| Compound | Method | ΔE vs. initial structure [eV] |
|---|---|---|
| Si: silicon with 2 B, 1 F and 1 H added, and 1 Si removed, in charge state −1, structure 7f9e63 | PBEsol | -1.09 |